First-principles data

- bilayer of GaSe-type GaInSe2 (Se-In-Ga-Se from the bottom) on ZrSe2 in AbC BccB stacking, bottom-up stacking notation, uppercase anions, strained into a commensurate 1×1 cell: HSE06 on r2SCAN+rVV10 geometries (remark: not checked against measurements) vacuum-aligned VBM at Γ (upper-side vacuum) -6.009 eV, fraction of the VBM probability density in layer 1 from the bottom 97 %, fraction of the VBM probability density in layer 2 from the bottom 3 %, vacuum-aligned CBM at M (top-side vacuum reference) -4.688 eV, fraction of the CBM state localized on layer 1 from the bottom 99 %, fraction of the CBM state localized on layer 2 from the bottom 1 %
- W in Im-3m, (311) slab, stepped surface with (211) terraces, unreconstructed: LDA on rescaled PBEsol geometries (remark: not checked against measurements) work function φ 4.38 eV [measured: work function = 4.55 eV ((311) face, 300 K, thermionic electron beam method)]
- Hf(NEtMe)4 adsorbed on bare TiN(111), ending in Ti, 0.68 intact molecules per nm²: r2SCAN+rVV10 (remark: the slab's magnetism is unchecked; the slab's magnetism is probably much exaggerated; at best metastable, as a reacted form is lower in r2SCAN+rVV10) substrate deformation energy E_def,sub 0.16 eV, E_def(adsorbate) 2.13 eV, adsorbate-surface interaction energy E_int at the adsorbed geometry -5.35 eV, dispersion component of the adsorption energy from the nonlocal correlation functional -1.43 eV
- clean Si(001)-2×1, reaction GeH3C4H9(g) → GeH2C4H9* + H* (dissociative adsorption) at facing atoms of two dimer rows (bare Si and bare Si), 2.36 nm² cell: r2SCAN+rVV10 (remark: not checked against measurements) precursor-state adsorption energy before reaction (negative = bound) -0.86 eV, product energy referenced to the separated reactants -2.26 eV
- hcp Co in P6_3/mmc, W_Co-V_Co complex, at the global minimum of its migration energy profile: PBEsol (remark: the same calculation in RPBE missed its lab check) defect relaxation volume 0.2 Å³
- the gas-phase dissociative ionization e⁻ + La(NEtMe)2(OH) → La(NEtMe)(OH)⁺ + NEtMe + 2 e⁻: ωB97M-V//ωB97X-D3(BJ) (remark: not checked against measurements) minimum energy thermochemically required for the reaction at 0 K 8.00 eV
- vacuum-separated ZrO2 (011) slab containing 6 cation planes and constructed from the non-centrosymmetric orthorhombic structure (space group Pca2_1), 1 O²⁻ relocated to the positive face from the negative face for every 76 Å², 1 by 2 surface cell, polar direction parallel to c: r2SCAN on r2SCAN+rVV10 geometries (remark: not checked against measurements; the bare film is only metastable) formation energy per surface charge pair, referenced to the bare film (negative values are favorable) -2.077 eV
- oxygen interstitial near the heterointerface of an amorphous HfO2 film on amorphous In2O3, site 0.0 Å deep on the a-HfO2 side of interface 1, coordination 1 Hf + 2 O for q = +2, 2 Hf + 1 In for q = -2: HSE06 (remark: one site in one model; this method missed its lab check) one third of the trace of the 17O hyperfine tensor A, atom with the most spin, charge state +1 -46.6 MHz
- alpha-Al2O3 in R-3c, C on O's site next to Mg on Al's site, charge -1, spin 1, about C1 symmetry, nucleus: O with 3 Al at 1.81 to 1.99 Å and 1 Mg at 2.08 Å, 2.65 Å from the atom with the most spin: PBEsol on HSE06 geometries isotropic hyperfine parameter a for ¹⁷O -14.2 MHz, anisotropic ¹⁷O hyperfine coupling constant b (A∥ = a + 2b) -5.33 MHz, oxygen-17 quadrupole coupling constant (QCC) 2.41 MHz, ∫(ρ↑ − ρ↓) dV over the atom's Voronoi cell 0.065 electrons
- P on Si's site with added H near the interface of SiO2 on Si0.75Ge0.25(001) strained to Si, distance from interface 1 into the Si0.75Ge0.25: 3.5 Å: r2SCAN (remark: one site in one model; the passivant doesn't stay bonded at the defect; this method missed its lab check) Si–H interatomic distance, q = 0 1.556 Å, harmonic Si–H stretching wavenumber in charge state 0 1730 1/cm, anharmonic ν(Si-H), q = 0 1632 1/cm, harmonic Si-D stretching-mode wavenumber in the 0 charge state 1245 1/cm, anharmonic Si-deuterium stretching vibrational frequency in the 0 charge state 1193 1/cm
- cyclohexa-1,3-diene on Rh(111) pre-covered with CH2CHCH2 at 3.0 per nm², 1.01 nm² cell, chd: 1,3-cyclohexadiene: rev-vdW-DF2 (remark: the layer rearranges into a higher form than its reference, and a lower one may exist) shortest C–Rh bond length between adsorbate and surface 2.10 Å, maximum C–C bond distance in the adsorbate 1.53 Å
- the gas-phase protolysis SiClI(CH3)2 + HI → SiClI2CH3 + CH4: CCSD(T)//ωB97X-D3(BJ) (remark: the same calculation in ωB97M-V missed its lab check on activation energies; its basis overbinds saddles with such heavy atoms, so the barrier is probably too low) ΔH‡(298 K) relative to separated reactants on the singlet surface 189.2 kJ/mol